DFT results

[r²SCAN] InZn2PN4 (No. 31), 1s core orbital of nitrogen, reference: TiN, in space group 225: binding energy from the valence band top = 396.01 eV, binding energy shift = -1.16 eV, initial state part of the shift = -2.13 eV, screening part of the shift = 0.97 eV
[HSE06] MgIn2GeN4 (I-42m), Ge 3d5/2 core level: binding energy from the valence band top = 28.29 eV
[HSE06] GaInZnO4 (No. 160), 3d5/2 core orbital of indium: binding energy from the valence band top = 439.42 eV
[r²SCAN] 4H-SiC (No. 186), 2p core orbital of silicon, reference: silicon, in space group 227: binding energy from the valence band top = 99.14 eV, binding energy shift = 0.35 eV, initial state part of the shift = -0.47 eV, screening part of the shift = 0.82 eV
[HSE06] LaCN2F (No. 63), 1s core orbital of fluorine: binding energy from the valence band top = 681.54 eV
[r²SCAN] karrooite (Ti2MgO5) (No. 63), 2p core orbital of magnesium, reference: magnesium, in space group 194: binding energy from the valence band top = 47.31 eV, binding energy shift = -2.19 eV, initial state part of the shift = -4.20 eV, screening part of the shift = 2.02 eV
[HSE06] BiGaTeCl4 (I-4), Ga 2p3/2 core level: binding energy from the valence band top = 1114.04 eV
[r²SCAN] orthorhombic Cu2BaS2, 2p core orbital of copper, reference: copper, in space group 225: binding energy from the valence band top = 932.78 eV, binding energy shift = 0.08 eV, initial state part of the shift = -1.00 eV, screening part of the shift = 1.08 eV
[r²SCAN] InGaO3 (R-3), O 1s core level, reference: IrO2, in space group 136: binding energy from the valence band top = 527.96 eV, binding energy shift = -2.04 eV, initial state part of the shift = -3.52 eV, screening part of the shift = 1.48 eV
[HSE06] BaSeS2 (No. 113), 3d5/2 core orbital of barium: binding energy from the valence band top = 774.95 eV
[r²SCAN] SrNiO3 (P63mc), O 1s core level, reference: IrO2, in space group 136: binding energy from the valence band top = 528.02 eV, binding energy shift = -1.98 eV, initial state part of the shift = -2.61 eV, screening part of the shift = 0.63 eV
[HSE06] Al3GaAs4 (No. 215), 2p3/2 core orbital of gallium: binding energy from the valence band top = 1113.48 eV
[r²SCAN] trigonal Ge2Sb2Te5, 3d core orbital of antimony, reference: antimony, in space group 166: binding energy from the valence band top = 528.78 eV, binding energy shift = 0.58 eV, initial state part of the shift = 0.39 eV, screening part of the shift = 0.19 eV
[r²SCAN] VAlO4 (No. 2), 2p core orbital of vanadium, reference: vanadium, in space group 229: binding energy from the valence band top = 514.72 eV, binding energy shift = 2.62 eV, initial state part of the shift = 0.47 eV, screening part of the shift = 2.15 eV
[r²SCAN] Ag2SiS3 (No. 14), 3d core orbital of silver, reference: silver, in space group 225: binding energy from the valence band top = 367.52 eV, binding energy shift = -0.78 eV, initial state part of the shift = -1.79 eV, screening part of the shift = 1.01 eV
[r²SCAN] AgInS2 (R-3m), In 3d core level, reference: indium, in space group 139: binding energy from the valence band top = 444.02 eV, binding energy shift = 0.12 eV, initial state part of the shift = -0.58 eV, screening part of the shift = 0.70 eV
[r²SCAN] chalcopyrite CdGeAs2, 3d core orbital of arsenic, reference: arsenic, in space group 166: binding energy from the valence band top = 40.59 eV, binding energy shift = -1.11 eV, initial state part of the shift = -1.25 eV, screening part of the shift = 0.15 eV
[HSE06] hexagonal GeSb2Te4 (No. 166), 3d5/2 core orbital of antimony: binding energy from the valence band top = 526.16 eV
[r²SCAN] 2H beta-GaSe, 3d core orbital of selenium, reference: 2H-NbSe2, in space group 194: binding energy from the valence band top = 54.26 eV, binding energy shift = 1.16 eV, initial state part of the shift = 0.50 eV, screening part of the shift = 0.67 eV
[HSE06] Sc2SeS2 (No. 71), 2p3/2 core orbital of scandium: binding energy from the valence band top = 399.22 eV
[HSE06] cubic TiBaO3 (No. 221), 2p3/2 core orbital of titanium: binding energy from the valence band top = 455.55 eV
[r²SCAN] bismuthinite (Bi2S3) (No. 62), 2p core orbital of sulfur, reference: 2H-TaS2, in space group 194: binding energy from the valence band top = 160.12 eV, binding energy shift = -0.69 eV, initial state part of the shift = -0.65 eV, screening part of the shift = -0.04 eV
[HSE06] CdCN2 (No. 166), 1s core orbital of nitrogen: binding energy from the valence band top = 395.86 eV
[r²SCAN] LiNbO3-type SnZnO3 (No. 161), 2p core orbital of zinc, reference: zinc, in space group 194: binding energy from the valence band top = 1019.54 eV, binding energy shift = -2.26 eV, initial state part of the shift = -4.44 eV, screening part of the shift = 2.19 eV